Simulation summary

| formula | space group | case | method | remark | result |
|---|---|---|---|---|---|
| rhombohedral GeHgMg2O4 | R3m | - | DFT (r2SCAN) | doubtful: it includes the strain energy of another functional's geometry | E_f -1.74 eV/atom |
| Li3Mg3Ag2 | Amm2 | +2% biaxial strain in the (001) plane | PBE+D4 | - | electronic density of states near the Fermi level (within about 0.2 eV) 0.343 states/eV per atom |